- cubic gallium phosphide, N incorporated on the P sublattice next to a Ga vacancy (N_{P}–V_{Ga}), charge -2, spin 1/2, about C1 symmetry, nucleus: P with 4 Ga at 2.36 to 2.38 Å, 3.94 Å from the atom with the most spin: HSE (remark: the isotropic part lacks core polarization) isotropic ³¹P hyperfine coupling constant 21.2 MHz, b(³¹P) (A∥ = a + 2b) 10.8 MHz
- zinc-blende indium phosphide, O incorporated on the P sublattice next to Si incorporated on the In sublattice (O_{P}–Si_{In}), charge +1, spin 1/2, about Cs symmetry, nucleus: P with 4 In at 2.54 to 2.57 Å, 2.54 Å from the atom with the most spin, mean of 2 alike: DD-PBE0 on HSE06 geometries (remark: this charge is never the stable one; the isotropic part lacks core polarization) isotropic ³¹P hyperfine coupling constant 62.8 MHz, b(³¹P) (A∥ = a + 2b) 15.6 MHz